HSE06 + SOC gives holes in the valence band of orthorhombic Ba3S5Si [Pnma, #62] a Seebeck coefficient at 900 K and a carrier concentration of 1e+18 cm⁻³ of 789 μV K⁻¹, a Seebeck coefficient at 900 K and a carrier concentration of 1e+19 cm⁻³ of 591 μV K⁻¹, a Seebeck coefficient at 900 K and a carrier concentration of 1e+20 cm⁻³ of 393 μV K⁻¹ and a Seebeck coefficient at 900 K and a carrier concentration of 1e+21 cm⁻³ of 194 μV K⁻¹.
HSE06 + SOC predicts that negative charge carriers (e⁻) in tetragonal F2OPb2 [P42/nmc, #137] has a Seebeck coefficient at 900 K and a carrier concentration of 1e+18 cm⁻³ of -570 μV K⁻¹, a Seebeck coefficient at 900 K and a carrier concentration of 1e+19 cm⁻³ of -372 μV K⁻¹, a Seebeck coefficient at 900 K and a carrier concentration of 1e+20 cm⁻³ of -186 μV K⁻¹ and a Seebeck coefficient at 900 K and a carrier concentration of 1e+21 cm⁻³ of -57 μV K⁻¹.
HSE06 + SOC gives negative charge carriers (e⁻) in orthorhombic Ge6N8Sr [Imm2, #44] a Seebeck coefficient at 900 K and a carrier concentration of 1e+18 cm⁻³ of -698 μV K⁻¹, a Seebeck coefficient at 900 K and a carrier concentration of 1e+19 cm⁻³ of -500 μV K⁻¹, a Seebeck coefficient at 900 K and a carrier concentration of 1e+20 cm⁻³ of -305 μV K⁻¹ and a Seebeck coefficient at 900 K and a carrier concentration of 1e+21 cm⁻³ of -129 μV K⁻¹.
HSE06 + SOC predicts that holes in Zn2(AsO4)(OH) [P-1] has a Seebeck coefficient at 900 K and a carrier concentration of 1e+18 cm⁻³ of 819 μV K⁻¹, a Seebeck coefficient at 900 K and a carrier concentration of 1e+19 cm⁻³ of 620 μV K⁻¹, a Seebeck coefficient at 900 K and a carrier concentration of 1e+20 cm⁻³ of 422 μV K⁻¹ and a Seebeck coefficient at 900 K and a carrier concentration of 1e+21 cm⁻³ of 224 μV K⁻¹.
r2SCAN + SOC gives electrons in AgPF6 [Fm-3m] a Seebeck coefficient at 900 K and a carrier concentration of 1e+18 cm⁻³ of -580 μV K⁻¹, a Seebeck coefficient at 900 K and a carrier concentration of 1e+19 cm⁻³ of -383 μV K⁻¹ and a Seebeck coefficient at 900 K and a carrier concentration of 1e+20 cm⁻³ of -194 μV K⁻¹.
HSE06 + SOC gives negative charge carriers (e⁻) in β-Ca3N2 a Seebeck coefficient at 900 K and a carrier concentration of 1e+18 cm⁻³ of -481 μV K⁻¹, a Seebeck coefficient at 900 K and a carrier concentration of 1e+19 cm⁻³ of -286 μV K⁻¹ and a Seebeck coefficient at 900 K and a carrier concentration of 1e+20 cm⁻³ of -118 μV K⁻¹.
r2SCAN + SOC gives holes in the valence band of monoclinic NaZnZr2F11 (sodium zinc zirconium fluoride) [C2/m, #12] a Seebeck coefficient at 900 K and a carrier concentration of 1e+18 cm⁻³ of 806 μV K⁻¹, a Seebeck coefficient at 900 K and a carrier concentration of 1e+19 cm⁻³ of 607 μV K⁻¹, a Seebeck coefficient at 900 K and a carrier concentration of 1e+20 cm⁻³ of 409 μV K⁻¹ and a Seebeck coefficient at 900 K and a carrier concentration of 1e+21 cm⁻³ of 208 μV K⁻¹.
r2SCAN + SOC predicts that holes in the valence band of rhombohedral O8Rb2Se2Sr [R-3m, #166] (remark: The holes are so heavy that they may hop rather than move in bands, which the calculation assumes) has a Seebeck coefficient at 900 K and a carrier concentration of 1e+18 cm⁻³ of 906 μV K⁻¹, a Seebeck coefficient at 900 K and a carrier concentration of 1e+19 cm⁻³ of 708 μV K⁻¹, a Seebeck coefficient at 900 K and a carrier concentration of 1e+20 cm⁻³ of 510 μV K⁻¹ and a Seebeck coefficient at 900 K and a carrier concentration of 1e+21 cm⁻³ of 312 μV K⁻¹.
r2SCAN + SOC predicts that holes in the valence band of orthorhombic ordered Mg0.5Zn0.5Te [Pmn21, #31] has a Seebeck coefficient at 900 K and a carrier concentration of 1e+18 cm⁻³ of 652 μV K⁻¹, a Seebeck coefficient at 900 K and a carrier concentration of 1e+19 cm⁻³ of 454 μV K⁻¹, a Seebeck coefficient at 900 K and a carrier concentration of 1e+20 cm⁻³ of 261 μV K⁻¹ and a Seebeck coefficient at 900 K and a carrier concentration of 1e+21 cm⁻³ of 103 μV K⁻¹.
HSE06 + SOC gives electrons in HfS2 [R-3m] a Seebeck coefficient at 900 K and a carrier concentration of 1e+18 cm⁻³ of -686 μV K⁻¹, a Seebeck coefficient at 900 K and a carrier concentration of 1e+19 cm⁻³ of -488 μV K⁻¹, a Seebeck coefficient at 900 K and a carrier concentration of 1e+20 cm⁻³ of -292 μV K⁻¹ and a Seebeck coefficient at 900 K and a carrier concentration of 1e+21 cm⁻³ of -122 μV K⁻¹.
HSE06 + SOC gives negative charge carriers (e⁻) in cubic K2NaTlF6 (potassium sodium thallium fluoride) [Fm-3m, #225] a Seebeck coefficient at 900 K and a carrier concentration of 1e+18 cm⁻³ of -596 μV K⁻¹, a Seebeck coefficient at 900 K and a carrier concentration of 1e+19 cm⁻³ of -398 μV K⁻¹, a Seebeck coefficient at 900 K and a carrier concentration of 1e+20 cm⁻³ of -208 μV K⁻¹ and a Seebeck coefficient at 900 K and a carrier concentration of 1e+21 cm⁻³ of -65 μV K⁻¹.
HSE06 + SOC predicts that negative charge carriers (e⁻) in rhombohedral Mg3Ga2Se6 (magnesium gallium selenide) [R3, #146] has a Seebeck coefficient at 900 K and a carrier concentration of 1e+18 cm⁻³ of -463 μV K⁻¹, a Seebeck coefficient at 900 K and a carrier concentration of 1e+19 cm⁻³ of -269 μV K⁻¹ and a Seebeck coefficient at 900 K and a carrier concentration of 1e+20 cm⁻³ of -108 μV K⁻¹.
HSE06 gives holes in the valence band of rhombohedral NdAlO3 (neodymium aluminum oxide) [R-3c, #167] a Seebeck coefficient at 900 K and a carrier concentration of 1e+18 cm⁻³ of 859 μV K⁻¹, a Seebeck coefficient at 900 K and a carrier concentration of 1e+19 cm⁻³ of 661 μV K⁻¹, a Seebeck coefficient at 900 K and a carrier concentration of 1e+20 cm⁻³ of 463 μV K⁻¹ and a Seebeck coefficient at 900 K and a carrier concentration of 1e+21 cm⁻³ of 269 μV K⁻¹.
r2SCAN + SOC predicts that holes in the valence band of monoclinic Ga2SSe2 [Cc, #9] has a Seebeck coefficient at 900 K and a carrier concentration of 1e+18 cm⁻³ of 733 μV K⁻¹, a Seebeck coefficient at 900 K and a carrier concentration of 1e+19 cm⁻³ of 535 μV K⁻¹, a Seebeck coefficient at 900 K and a carrier concentration of 1e+20 cm⁻³ of 338 μV K⁻¹ and a Seebeck coefficient at 900 K and a carrier concentration of 1e+21 cm⁻³ of 150 μV K⁻¹.
HSE06 + SOC predicts that holes in the valence band of monoclinic C4H12N12Na2O6 [C2/m, #12] has a Seebeck coefficient at 900 K and a carrier concentration of 1e+18 cm⁻³ of 770 μV K⁻¹, a Seebeck coefficient at 900 K and a carrier concentration of 1e+19 cm⁻³ of 571 μV K⁻¹, a Seebeck coefficient at 900 K and a carrier concentration of 1e+20 cm⁻³ of 373 μV K⁻¹ and a Seebeck coefficient at 900 K and a carrier concentration of 1e+21 cm⁻³ of 172 μV K⁻¹.
HSE06 + SOC gives holes in AsSe2 [C2] a Seebeck coefficient at 900 K and a carrier concentration of 1e+18 cm⁻³ of 665 μV K⁻¹, a Seebeck coefficient at 900 K and a carrier concentration of 1e+19 cm⁻³ of 467 μV K⁻¹, a Seebeck coefficient at 900 K and a carrier concentration of 1e+20 cm⁻³ of 272 μV K⁻¹ and a Seebeck coefficient at 900 K and a carrier concentration of 1e+21 cm⁻³ of 104 μV K⁻¹.